Computed values

Crystal, Symmetry, System, Functional, Remark, Result
interstitial O near the a-HfO2/a-In2O3 interface, -, "d = 2.3 Å from interface 2 into a-In2O3, first shell: 1 In / 1 O (charge +2), 3 In (charge -2)", r2SCAN, one site in one model; the glass itself may hold the carrier; not converged with the cell's size; the same calculation in HSE06 missed its lab check, "E(+1/0) − EV, with EV of amorphous In2O3 0.54 eV"
boron nitride, F-43m, "B-site Mg paired with B-site C, charge +1, spin 1/2, about Cs symmetry, nucleus: B with 4 N at 1.53 to 1.57 Å, 1.53 Å from the atom with the most spin, mean of 2 alike", HSE06, -, ¹¹B quadrupolar coupling constant CQ 0.41 MHz; quadrupolar asymmetry parameter ηQ 0.50; spin density integrated over the atom's Voronoi cell -0.004 electrons; atomic s spin population ρs (PAW sphere) -0.004 electrons; site-projected net spin of p character (PAW sphere) -0.007 electrons
w-Zn0.67Mg0.33O:Sr with Sr at 16.7% of cation sites, -, "stress-free, single Zn24Mg16Sr8O48 special quasirandom structure, lowest-barrier path found without constraints for polarization reversal in 48 formula units", HSE06 on r2SCAN+rVV10 geometries, not checked against measurements, polarisation switching barrier 25.1 meV per formula unit
Al7 In1 N8, Cm, "In-site Au, atomically ordered alloy", r2SCAN, -, "minimum Au–N interatomic distance in charge state -1 2.17 Å; Δr(Au) from the lattice site, q = -1 0.17 Å; minimum Au–N interatomic distance in charge state -2 2.15 Å; Δr(Au) from the lattice site, q = -2 0.34 Å"
O_i near the SiO2/4H-SiC(1-100) interface, -, "0.0 Å into the 4H-SiC from interface 2, bonded to 2 Si at charge +1, bonded to 2 Si at charge -2", r2SCAN, one site in one model; one charge is only metastable; its rebonding leaves an atom further out short of a bond; the defect moves or rebonds away from this site; its depth differs with its charge; the same calculation in HSE06 missed its lab check, Fermi level above the 4H-SiC VBM at which charge states 0 and -1 have equal formation energy 2.84 eV
a-InGaO (In:Ga = 1:5), -, "Ga atom (neighbours O at 1.81, 1.84, 1.85 and 1.87 Å; nearest metal Ga at 3.01 Å; 4.33 Å from the defect) at an O vacancy with one H 2.8 Å away (charge 0; as H on metal; the missing O was bonded to 1 In and 2 Ga; the metals nearest to the vacant site are Ga at 2.1 Å, In at 2.2 Å, Ga at 2.6 Å, In at 2.8 Å and Ga at 3.2 Å)", LAK on r2SCAN geometries, not checked against measurements; a learned potential made the glass; the isotropic part lacks core polarization; this form is never the stable one in HSE06, a_iso for ⁶⁹Ga 56.3 MHz; ⁶⁹Ga hyperfine tensor eigenvalue closest to zero 53.9 MHz; principal ⁶⁹Ga HFCC (middle in magnitude) 54.3 MHz; largest-magnitude principal component of the gallium-69 hyperfine interaction 60.6 MHz
VAl3, I4/mmm, "D022 structure, in tension along [100], other stresses relaxed", r2SCAN, "run without spin, though a magnetic state lies lower at the highest stress", strain energy at 1% tensile strain 0.9 meV atom⁻¹; strain energy at 2.5% tensile strain 5.6 meV atom⁻¹; strain energy at 5% tensile strain 22.1 meV atom⁻¹; strain energy at 7.5% tensile strain 48.4 meV atom⁻¹; strain energy at 10% tensile strain 83.4 meV atom⁻¹; strain energy at 12.5% tensile strain 124.8 meV atom⁻¹
(2×2)-O_hcp/Ru(0001) at θ_O = 0.25, -, "Br atom (bonded to Si, and to Ru of the surface; one of 3 alike) of intact adsorbed SiBr4, θ = 0.99 nm⁻²", RPBE ΔSCF on r2SCAN+rVV10 geometries, "its lab check passed, but had no case like this; at best metastable, as a reacted form is lower", Br 3d5/2 core-level binding energy relative to EF (calibrated against one experimental peak) 69.32 eV
amorphous Ta2O5 with 4.7×10¹⁴ OH/cm², -, "reaction O-Zr(NEtMe)3* + H2O → O-Zr(NEtMe)2(OH)* + HNEtMe (co-reactant's ligand exchange; following O-H* + Zr(NEtMe)4 → O-Zr(NEtMe)3* + HNEtMe; the grafted Zr is bonded to one O and one OH of the surface), cell cross-section 1.27 nm² parallel to the surface", rev-vdW-DF2//r2SCAN+rVV10, "r2SCAN+rVV10 missed its lab check on barriers; a barrierless path may exist; a higher saddle may lie on the way; a lower path may exist; one patch of a glass that a learned potential made; other bonds change too; the path ends above the lowest product, and the step's own rise may be far lower; the saddle covers only a later part of the step", overall kinetic barrier for reaction and desorption (largest cumulative climb between any state and a later one) 0.90 eV
monoclinic hafnia, P21/c, "Cu in an interstitial position paired with O-site S, charge +2, spin 1/2, on the O site with 3 Hf at a mean 2.08 Å, about C1 symmetry, nucleus: Cu with 3 O at 1.91 to 1.95 Å, 1 S at 2.25 Å and 2 Hf at 2.60 to 2.61 Å, part of the defect and with the most spin", HSE06, "transition-metal guests' couplings missed their lab check; much of the isotropic part may be the PAW potential's error; the orbital term is left out, and may be large", Fermi contact contribution to the ⁶³Cu hyperfine coupling -372 MHz
"Si–O bond scission in Si(OSiH3)(OH)2-OSiH3, a molecular model of SiO2, via acidic hydrolysis with H3O⁺ in water", -, "associative attack at 1 molar etchant, with 6 more water molecules included explicitly", PBE0-D3(BJ)/SMD//B3LYP-D4, "this method missed its lab check; probably too high, as the hydronium must stay beside the bond", "overall free-energy barrier ΔG‡ (25 °C, largest climb from the reactants or any earlier minimum) 81.6 kJ mol⁻¹; log10 of the reaction rate per bond in 1/s from the Eyring equation at 25 °C with 1 M etchant -1.5"
a-GaZnO (Ga:Zn = 2:1), -, non-defective, LAK on r2SCAN geometries, such values missed their lab check; a learned potential made the glass, "highest average absolute ⁶⁷Zn quadrupole coupling constant C_Q of 8 quenched models 25.9 MHz; 1σ spread of the average magnitude of the ⁶⁷Zn nuclear quadrupole coupling constant (C_Q) over 8 quenched structures 2.1 MHz; mean size of the quadrupole coupling C_Q of ⁷¹Ga, mean over 8 quenched samples 16.0 MHz; mean size of the quadrupole coupling C_Q of ⁷¹Ga, lowest of 8 quenched samples 15.0 MHz; average magnitude of the ⁷¹Ga quadrupole coupling constant C_Q, maximum of 8 quenched samples 16.8 MHz; 1σ inter-sample scatter of the mean ⁷¹Ga NQCC magnitude, C_Q, over 8 quenched models 0.8 MHz"